HSE06 predicts that substitutional Hf on the W site with an adjacent H adatom in freestanding single-layer 2H-WS₂ (remark: the same atoms are lower as another defect; such sites, shapes and spins missed their lab check) has a d_NN(Hf–S), q = -1 of 2.49 angstrom, a Bader charge of the Hf atom in charge state -1 of 1.93 e, a d_NN(H–S), q = -1 of 1.35 angstrom, a perpendicular height of the H atom above the sheet's outermost atomic plane for q = -1 of 1.22 angstrom and a Bader charge of the H atom in charge state -1 of 0.06 e.